Formula & Symmetry & Case & Functional & Remark & Net spin moment of the cell [μB] & Largest spin moment on one atom [μB] \\
\hline
GdBi$_{2}$O$_{4}$Cl & P4/mmm & Sn on the Bi site, under -3% of biaxial strain in the (001) plane, 25% Sn & PBEsol & doubtful & 13.96 & 6.800 \\
Ti$_{8}$CN$_{4}$ & R$\bar{3}$m & Mn on the Ti site (3-fold site), 1 in 16 & HSE06 & - & 3.196 & 3.861 \\
BaPdCl4 & Pbcn & Sb substituting for Pd, 1 in 4 & r2SCAN & - & 1 & 0.689 \\
NaGaGeS4 & I-4 & Al substituting for Ge, 1 in 4 & LDA & - & 0.927 & 0.158 \\